Calculated properties

1. Si₃N₄ on polar-face Al₀.₂₅Ga₀.₇₅N, interstitial H (charge +1; 1.8 Å into the amorphous Si3N4 from the interface at the metal face (0001) of Al0.25Ga0.75N; nearest its centre are H at 0.0 Å, N at 1.0 Å and H at 1.6 Å) in a stack: PBEsol on HSE06 geometries (remark: atoms' shifts narrowly missed their lab check; one small model of the interface; includes a wider rearrangement of the stack; a bond of the stack has broken) initial-state N 1s binding-energy shift caused by the defect (one atom 3.4 Å from the defect's centre) 0.77 eV